Simulation summary

FePt<sub>2</sub>Ni (Pmmm) was studied in DFT-PBEsol, where its lowest zone-center optical phonon frequency (negative if imaginary) equals 85.72 cm-1. Within MEAM (force field), Pd<sub>2</sub>Ni<sub>5</sub> (C2/m) is found to have a lowest zone-center optical phonon frequency (negative if imaginary) of 109.8 cm-1. Bi<sub>3</sub>SbSeTe<sub>5</sub> (Cm) was studied in DFT-PBEsol, where its lowest zone-center optical phonon frequency (negative if imaginary) equals 34.01 cm-1. Hf<sub>5</sub>ZrN<sub>6</sub> (P-62m) was studied in PET-MAD-S 1.6 (machine-learned potential), where its lowest zone-center optical phonon frequency (negative if imaginary) equals 133.8 cm-1. Fe<sub>2</sub>CoPd (P4/mmm) was studied in DFT-PBE, where its lowest zone-center optical phonon frequency (negative if imaginary) equals 113.5 cm-1. Within rev-vdW-DF2, In<sub>2</sub>TeSe (P6<sub>3</sub>mc) is found to have a lowest zone-center optical phonon frequency (negative if imaginary) of 18.56 cm-1. Within PET-OMAD-S (machine-learned potential), Au<sub>2</sub>Ge<sub>2</sub>Te<sub>5</sub> (P-3m1) is found to have a lowest zone-center optical phonon frequency (negative if imaginary) of -29.20 cm-1. Within AM05, NaBiSSe (R3m) is found to have a lowest zone-center optical phonon frequency (negative if imaginary) of 88.59 cm-1. RuPdSi<sub>4</sub> (R-3m) was studied in PET-OMat-S (machine-learned potential), where its lowest zone-center optical phonon frequency (negative if imaginary) equals 60.04 cm-1. Within DFT-PBE, Cu<sub>2</sub>InAlO<sub>4</sub> (C2/m) is found to have a lowest zone-center optical phonon frequency (negative if imaginary) of 100.1 cm-1. CoCu<sub>2</sub> (P-3m1) was studied in MEAM (force field), where its lowest zone-center optical phonon frequency (negative if imaginary) equals 107.0 cm-1. Ti<sub>6</sub>C<sub>5</sub>N (C2/m) was studied in DFT (LDA), where its lowest zone-center optical phonon frequency (negative if imaginary) equals 261.3 cm-1.